DFT results

PBEsol run on LaIrPtGa2 (space group Cmme), Ge substituting for Ga (5-fold site), 1 in 12 finished: density of states within about 0.4 eV of the Fermi level = 0.534 states/eV per atom
mBEEF run on Li2MgNi3H9 (space group P-3m1) (remark: doubtful: it includes the strain energy of another functional's geometry) finished: formation energy = -0.21 eV per atom
HSE06 run on Sc₄InGaN₆ (space group Pmm2) finished: theoretical widest gap near the Fermi level = 1.845 eV, theoretical gap between filled and empty levels = 1.845 eV
HSE06 run on TaWSiC₃ (space group Cm) finished: volume = 12.3 Å³ per atom